Q: What does LAK + Boltzmann transport with a constant relaxation time give for SnAuLa (No. 186) (r2SCAN structure) (remark: the same calculation in r2SCAN missed its lab check on Hall coefficients for a constant mean free path; its Fermi surface is small, so slight doping could change this greatly)?
A: The ordinary R_H (B ∥ a, B → 0, 295 K) is 330 ×10⁻¹⁰ m³/C, the 295 K low-field ordinary Hall coefficient (B along c, electrons negative, holes positive) is 545 ×10⁻¹⁰ m³/C and the orientationally averaged weak-field ordinary Hall coefficient at 295 K is 402 ×10⁻¹⁰ m³/C.

Q: What does r²SCAN + Boltzmann transport with a constant relaxation time give for InPtY (No. 189) (r2SCAN structure) (remark: this method missed its lab check on Hall coefficients for a constant mean free path; so anisotropic that a polycrystal's value can lie far from the mean)?
A: The ordinary R_H (B ∥ a, B → 0, 295 K) is 2.54 ×10⁻¹⁰ m³/C, the 295 K low-field ordinary Hall coefficient (B along c, electrons negative, holes positive) is 14.8 ×10⁻¹⁰ m³/C and the orientationally averaged weak-field ordinary Hall coefficient at 295 K is 6.64 ×10⁻¹⁰ m³/C.

Q: What does HSE06 + Boltzmann transport with a constant relaxation time give for Heusler GaCu2Sc (r2SCAN structure) (remark: the same calculation in r2SCAN missed its lab check on Hall coefficients for a constant mean free path)?
A: The weak-field ordinary Hall coefficient at 295 K is -0.087 ×10⁻¹⁰ m³/C.

Q: What does r²SCAN+SOC + Boltzmann transport with a constant mean free path give for CuBa (No. 194) (r2SCAN structure) (remark: the same calculation in r2SCAN missed its lab check; without dispersion, so weakly bound layers or chains may lie too far apart; a component's sign depends on the scattering that is assumed)?
A: The ordinary R_H (B ∥ a, B → 0, 295 K) is -6.12 ×10⁻¹⁰ m³/C, the 295 K low-field ordinary Hall coefficient (B along c, electrons negative, holes positive) is -4.97 ×10⁻¹⁰ m³/C and the orientationally averaged weak-field ordinary Hall coefficient at 295 K is -5.74 ×10⁻¹⁰ m³/C.

Task: estimate the HSE06 + Boltzmann transport with a constant relaxation time result for Au5Rb (No. 191) (r2SCAN structure) (remark: the same calculation in r2SCAN missed its lab check on Hall coefficients for a constant mean free path; a component's sign depends on the scattering that is assumed).
Answer: ordinary R_H (B ∥ a, B → 0, 295 K) 0.506 ×10⁻¹⁰ m³/C, 295 K low-field ordinary Hall coefficient (B along c, electrons negative, holes positive) -2.61 ×10⁻¹⁰ m³/C and orientationally averaged weak-field ordinary Hall coefficient at 295 K -0.532 ×10⁻¹⁰ m³/C

Q: What does r²SCAN+SOC + Boltzmann transport with a constant mean free path give for D88 Zr5Si3 (r2SCAN structure) (remark: the same calculation in r2SCAN missed its lab check; a component's sign depends on the scattering that is assumed)?
A: The ordinary R_H (B ∥ a, B → 0, 295 K) is -1.23 ×10⁻¹⁰ m³/C, the 295 K low-field ordinary Hall coefficient (B along c, electrons negative, holes positive) is 3.28 ×10⁻¹⁰ m³/C and the orientationally averaged weak-field ordinary Hall coefficient at 295 K is 0.272 ×10⁻¹⁰ m³/C.

Task: estimate the r²SCAN + Boltzmann transport with a constant mean free path result for 1H-AlCaSi (r2SCAN structure) (remark: this method missed its lab check; the mean Hall coefficient's sign depends on the scattering that is assumed).
Answer: ordinary R_H (B ∥ a, B → 0, 295 K) -0.195 ×10⁻¹⁰ m³/C, 295 K low-field ordinary Hall coefficient (B along c, electrons negative, holes positive) -1.78 ×10⁻¹⁰ m³/C and orientationally averaged weak-field ordinary Hall coefficient at 295 K -0.725 ×10⁻¹⁰ m³/C

Q: What does r²SCAN+SOC + Boltzmann transport with a constant mean free path give for NiNbGe (No. 62) (r2SCAN structure, axes b < a < c) (remark: the same calculation in r2SCAN missed its lab check; so anisotropic that a polycrystal's value can lie far from the mean)?
A: The ordinary R_H (B ∥ a, B → 0, 295 K) is 0.065 ×10⁻¹⁰ m³/C, the weak-field ordinary Hall coefficient at 295 K with the magnetic field along the b axis is 1.47 ×10⁻¹⁰ m³/C, the 295 K low-field ordinary Hall coefficient (B along c, electrons negative, holes positive) is -2.22 ×10⁻¹⁰ m³/C and the orientationally averaged weak-field ordinary Hall coefficient at 295 K is -0.228 ×10⁻¹⁰ m³/C.

Q: What does LAK + Boltzmann transport with a constant relaxation time give for Sr2Au6Ga3 (R-3c) (r2SCAN structure) (remark: the same calculation in r2SCAN missed its lab check on Hall coefficients for a constant mean free path)?
A: The ordinary R_H (B ∥ a, B → 0, 295 K) is -13.5 ×10⁻¹⁰ m³/C, the 295 K low-field ordinary Hall coefficient (B along c, electrons negative, holes positive) is -4.48 ×10⁻¹⁰ m³/C and the orientationally averaged weak-field ordinary Hall coefficient at 295 K is -10.5 ×10⁻¹⁰ m³/C.

Q: What does HSE06 + Boltzmann transport with a constant relaxation time give for Ni2W3N (No. 213) (r2SCAN structure) (remark: the same calculation in r2SCAN missed its lab check on Hall coefficients for a constant mean free path)?
A: The weak-field ordinary Hall coefficient at 295 K is 5.24 ×10⁻¹⁰ m³/C.

Q: What does HSE06 + Boltzmann transport with a constant mean free path give for YB4 (No. 127) (r2SCAN structure) (remark: the same calculation in r2SCAN missed its lab check; so anisotropic that a polycrystal's value can lie far from the mean)?
A: The ordinary R_H (B ∥ a, B → 0, 295 K) is -1.84 ×10⁻¹⁰ m³/C, the 295 K low-field ordinary Hall coefficient (B along c, electrons negative, holes positive) is -15.4 ×10⁻¹⁰ m³/C and the orientationally averaged weak-field ordinary Hall coefficient at 295 K is -6.36 ×10⁻¹⁰ m³/C.

Q: What does LAK + Boltzmann transport with a constant relaxation time give for tetragonal TiH2 (r2SCAN structure) (remark: the same calculation in r2SCAN missed its lab check on Hall coefficients for a constant mean free path)?
A: The ordinary R_H (B ∥ a, B → 0, 295 K) is -3.28 ×10⁻¹⁰ m³/C, the 295 K low-field ordinary Hall coefficient (B along c, electrons negative, holes positive) is -7.14 ×10⁻¹⁰ m³/C and the orientationally averaged weak-field ordinary Hall coefficient at 295 K is -4.57 ×10⁻¹⁰ m³/C.